Compound  Symmetry  Case  Functional  Remark  Lowest plasmon energy (best-conducting or mean polarization) [eV]
KNa2Li2Bi4  I4mm, No. 107  -  r2SCAN+rVV10, for the best-conducting or the mean polarisation  -  11.32
LiHg2In2  Immm  -  r2SCAN, for the best-conducting or the mean polarisation  -  10.15
TlMoO3  Pm-3m, No. 221  -  r2SCAN, for the best-conducting or the mean polarisation  -  1.52
Li2NiSn  F-43m, No. 216  -  r2SCAN, for the best-conducting or the mean polarisation  -  13.51
Zr3NiO  Cmcm, No. 63  -  r2SCAN, for the best-conducting or the mean polarisation  -  15.37
Mg3Pt3ZnGe3  P3m1  -  r2SCAN, for the best-conducting or the mean polarisation  above a zero of ε1 at 2.37 eV that is too damped to count  16.48
Bi2Ti2S5  P-6m2, No. 187  -  r2SCAN+D4, for the best-conducting or the mean polarisation  -  7.57
KBi  P4/mmm, No. 123  -  r2SCAN, for the best-conducting or the mean polarisation  above a zero of ε1 at 0.88 eV that is too damped to count  3.70
Li2RhPb  F-43m, No. 216  -  r2SCAN, for the best-conducting or the mean polarisation  above a zero of ε1 at 3.61 eV that is too damped to count  12.56
Sc4Pt3  P4/mmm, No. 123  wavelength: 633, thickness: 10  PBEsol, for the best-conducting or the mean polarisation  -  12.54
copper(II) selenide  P4/nmm, No. 129  wavelength: 633, thickness: 10  r2SCAN, for the best-conducting or the mean polarisation  -  2.18
ThRuP  Pnma, No. 62  -  r2SCAN, for the best-conducting or the mean polarisation  above a zero of ε1 at 0.53 eV that is too damped to count  16.64